First-principles data

Q: What does ωB97M-V//ωB97X-D3(BJ) give for the gas-phase dissociation Ta(iPr)Cl4⁻ → TaCl4⁻ + iPr (remark: not checked against measurements; a ground state's spin is unsure)?
A: The dissociation energy at 0 K is 2.38 eV.

Q: What does RPBE//r²SCAN+rVV10 give for the reaction O-WCl4* + AlHMe2 → O-WHCl3* + AlMe2Cl (ligand swap with a co-reactant; following O-H* + WCl5 → O-WCl4* + HCl; the grafted W is bonded to one O and one OH of the surface) on α-cristobalite SiO2(101) with 4.9 single silanols per nm² (1.63 nm² cell) (remark: not checked against measurements)?
A: The transition-state energy relative to the adsorbed state is 0.26 eV, the E$_{TS}$ − E(separated reactants) is -1.04 eV, the activation energy of the reverse reaction starting from the adsorbed products is 0.19 eV and the max(E$_{j}$ − E$_{i}$) over all states i and later states j of the reaction path, including the desorbed state is 0.26 eV.